Computed values

Formula	System	Functional	Remark	Shortest Bi–Cu interatomic distance involving the solute [angstrom]	Bader charge of the Bi solute [e]	V_Voronoi of the Bi solute [Å^3]
Bi impurity in the Σ17 (410)/[001] symmetrical tilt grain boundary of fcc Cu	most stable site, one solute atom per 0.79 nm²	r2SCAN	-	2.73	0.24	16.3
Bi at the coincidence interface of Cu(111) with N-terminated WC-type TaN(0001)	most stable site, one solute atom per 0.66 nm², matched at 4:3 surface cells, rotated by 30°, TaN strained by -0.6% and -0.6%	r2SCAN	an idealized interface, with no sites tried inside the TaN	2.63	0.15	13.4